First-principles data

Task: estimate the r2SCAN+rVV10 result for a substrate-free Hf$_{0.5}$Zr$_{0.5}$O$_{2}$ film with a thickness of 8 cation layers, cut parallel to the (011) plane of the polar Pca21 crystal (polar axis c, Hf and Zr in alternate planes, with 1 × (3 O replaced by 2 N) on each face per 37 Å² cell) (remark: not checked against measurements; includes the effect of the field from its faces' net charge).
Answer: excess normal force per unit width per face along the 5.25 Å cell edge (positive in tension) -0.32 N/m, surface excess stress per side of the slab, at right angles to the 5.25 Å cell axis (negative if compressive) 3.68 N/m and magnitude of the excess stress σ$_{xy}$ per face (x along the 5.25 Å cell edge) 0.33 N/m